With optB86b-vdW, we obtain for magnesium cadmium chloride (MgCdCl₂) (C2/m) (remark: doubtful) a m_e* of 0.17 m_0. With r²SCAN, we obtain for NaO₆SbSc₂ (R3) a m_e* of 0.68 m_0. With r2SCAN+D3(BJ), we obtain for Nb₂Re₂S₇Te (Pm) (+1.5% uniaxial deformation along [010]) a m_e* of 2.52 m_0. With GGA-PBEsol, we obtain for Hg₃S₇SeZn₅ (P3m1) a m_e* of 0.08 m_0.